Computed values

| Crystal | Space group | Functional | Crystal density [g/cc] | Energy above the lowest-energy combination of other phases [meV atom⁻¹] | Electronic density of states at the Fermi level N(E_F) [per eV per atom] |
|---|---|---|---|---|---|
| HfAg3 | P4/mmm, no. 123 | r²SCAN+D4 | 11.52 | 114 | 0.58 |